DFT results

[ωB97M-V//ωB97X-D3(BJ)] gas-phase ligand-exchange reaction SiH(CH3)3 + AlH3 → SiH2(CH3)2 + AlH2(CH3): Eckart tunneling coefficient of the highest-lying transition state at 100 °C = 1.1, Eckart tunneling coefficient of the highest-lying transition state at 200 °C = 1, Eckart tunneling coefficient of the highest-lying transition state at 300 °C = 1, Eckart tunneling coefficient of the highest-lying transition state at 400 °C = 1
[ωB97M-V//ωB97X-D3(BJ)] vapor-phase SiH2 insertion into a bond of HfF4 producing Hf(SiH2F)F3: Eckart tunneling coefficient of the highest-lying transition state at 100 °C = 1, Eckart tunneling coefficient of the highest-lying transition state at 200 °C = 1, Eckart tunneling coefficient of the highest-lying transition state at 300 °C = 1, Eckart tunneling coefficient of the highest-lying transition state at 400 °C = 1
[ωB97M-V//ωB97X-D3(BJ)] homogeneous gas reaction MoO2I2 + SiCl3 → MoO2I + SiCl3I (abstraction route): Eckart tunneling coefficient of the highest-lying transition state at 100 °C = 1, Eckart tunneling coefficient of the highest-lying transition state at 200 °C = 1, Eckart tunneling coefficient of the highest-lying transition state at 300 °C = 1, Eckart tunneling coefficient of the highest-lying transition state at 400 °C = 1
[ωB97M-V//ωB97X-D3(BJ)] the gas-phase ligand exchange SiH2I2 + AlH3 → SiH3I + AlH2I: Eckart tunneling coefficient of the highest-lying transition state at 100 °C = 1, Eckart tunneling coefficient of the highest-lying transition state at 200 °C = 1, Eckart tunneling coefficient of the highest-lying transition state at 300 °C = 1, Eckart tunneling coefficient of the highest-lying transition state at 400 °C = 1
[ωB97M-V//ωB97X-D3(BJ)] homogeneous gas reaction MoO2Br2 + H2O → MoO(OH)2Br2 (addition route): Eckart tunneling coefficient of the highest-lying transition state at 100 °C = 4.9, Eckart tunneling coefficient of the highest-lying transition state at 200 °C = 2.5, Eckart tunneling coefficient of the highest-lying transition state at 300 °C = 1.8, Eckart tunneling coefficient of the highest-lying transition state at 400 °C = 1.5
[ωB97M-V//ωB97X-D3(BJ)] gas-phase ligand exchange Ni(CH2CHCH2)Cp + Al(CH3)3 → Ni(CH2CHCH2)(CH3) + Al(CH3)2Cp: Eckart tunneling coefficient of the highest-lying transition state at 100 °C = 1, Eckart tunneling coefficient of the highest-lying transition state at 200 °C = 1, Eckart tunneling coefficient of the highest-lying transition state at 300 °C = 1, Eckart tunneling coefficient of the highest-lying transition state at 400 °C = 1
[ωB97M-V//ωB97X-D3(BJ)] the gas-phase protolysis CoCp(CO)2 + HCl → CoCl(CO)2 + CpH: Eckart tunneling coefficient at the highest-lying TS of the triplet channel at 100 °C = 1, Eckart tunneling coefficient at the highest-lying TS of the triplet channel at 200 °C = 1, Eckart tunneling coefficient at the highest-lying TS of the triplet channel at 300 °C = 1, Eckart tunneling coefficient at the highest-lying TS of the triplet channel at 400 °C = 1
[ωB97M-V//ωB97X-D3(BJ)] the gas-phase protolysis Pt(CH3)2(cod) + N2H4 → Pt(NH2NH)(CH3)(cod) + CH4, cod: 1,5-cyclooctadiene: Eckart tunneling coefficient of the highest-lying transition state at 100 °C = 9.4, Eckart tunneling coefficient of the highest-lying transition state at 200 °C = 3.2, Eckart tunneling coefficient of the highest-lying transition state at 300 °C = 2.1, Eckart tunneling coefficient of the highest-lying transition state at 400 °C = 1.7
[ωB97M-V//ωB97X-D3(BJ)] gas-phase ligand exchange Rh(acac)(cod) + Zn(C2H5)2 → Rh(C2H5)(cod) + Zn(C2H5)(acac), acac: acetylacetonate, cod: 1,5-cyclooctadiene: Eckart tunneling coefficient of the highest-lying transition state at 100 °C = 1, Eckart tunneling coefficient of the highest-lying transition state at 200 °C = 1, Eckart tunneling coefficient of the highest-lying transition state at 300 °C = 1, Eckart tunneling coefficient of the highest-lying transition state at 400 °C = 1
[ωB97M-V//ωB97X-D3(BJ)] gas-phase oxidative addition Ir(C2H4)Cp + CH3OH → IrH(C2H4)(CH3O)Cp: Eckart tunneling coefficient of the highest-lying transition state at 100 °C = 1, Eckart tunneling coefficient of the highest-lying transition state at 200 °C = 1, Eckart tunneling coefficient of the highest-lying transition state at 300 °C = 1, Eckart tunneling coefficient of the highest-lying transition state at 400 °C = 1
[ωB97M-V//ωB97X-D3(BJ)] gas-phase reaction Hf(CH3O)3Cp + cyclo[NHSiH2NHSiH2] → Hf(cyclo[NSiH2NHSiH2])(CH3O)3 + CpH, second reactant: a molecular model of a silazane ring of two Si; surface modeled: silicon nitride: Eckart tunneling coefficient of the highest-lying transition state at 100 °C = 1.8, Eckart tunneling coefficient of the highest-lying transition state at 200 °C = 1.4, Eckart tunneling coefficient of the highest-lying transition state at 300 °C = 1.3, Eckart tunneling coefficient of the highest-lying transition state at 400 °C = 1.2
[ωB97M-V//ωB97X-D3(BJ)] the gas-phase ligand exchange MoO2F2 + Zn(C2H5)2 → MoO2(C2H5)F + Zn(C2H5)F: Eckart tunneling coefficient of the highest-lying transition state at 100 °C = 1, Eckart tunneling coefficient of the highest-lying transition state at 200 °C = 1, Eckart tunneling coefficient of the highest-lying transition state at 300 °C = 1, Eckart tunneling coefficient of the highest-lying transition state at 400 °C = 1
[ωB97M-V//ωB97X-D3(BJ)] gas-phase ligand-exchange reaction CuCl + SiH2Cl2 → CuH + SiHCl3: Eckart tunneling coefficient of the highest-lying transition state at 100 °C = 1, Eckart tunneling coefficient of the highest-lying transition state at 200 °C = 1, Eckart tunneling coefficient of the highest-lying transition state at 300 °C = 1, Eckart tunneling coefficient of the highest-lying transition state at 400 °C = 1
[ωB97M-V//ωB97X-D3(BJ)] vapor-phase SiCl2 insertion into a bond of TiF4 producing Ti(SiCl2F)F3: Eckart tunneling coefficient of the highest-lying transition state at 100 °C = 1, Eckart tunneling coefficient of the highest-lying transition state at 200 °C = 1, Eckart tunneling coefficient of the highest-lying transition state at 300 °C = 1, Eckart tunneling coefficient of the highest-lying transition state at 400 °C = 1
[ωB97M-V//ωB97X-D3(BJ) (ωB97X-V for some structures)] homogeneous gas reaction WOF4 + NH3 → W(NH2)(OH)F4 (addition route): Eckart tunneling coefficient of the highest-lying transition state at 100 °C = 1.9, Eckart tunneling coefficient of the highest-lying transition state at 200 °C = 1.5, Eckart tunneling coefficient of the highest-lying transition state at 300 °C = 1.3, Eckart tunneling coefficient of the highest-lying transition state at 400 °C = 1.2
[ωB97M-V//ωB97X-D3(BJ)] gas-phase ligand exchange Cu(dmap)2 + SiH2Cl2 → Cu(dmap)Cl + SiH2ClOCH(CH2N(CH3)2)(CH3), dmap: 1-dimethylamino-2-propoxide: Eckart tunneling coefficient of the highest-lying transition state at 100 °C = 1, Eckart tunneling coefficient of the highest-lying transition state at 200 °C = 1, Eckart tunneling coefficient of the highest-lying transition state at 300 °C = 1, Eckart tunneling coefficient of the highest-lying transition state at 400 °C = 1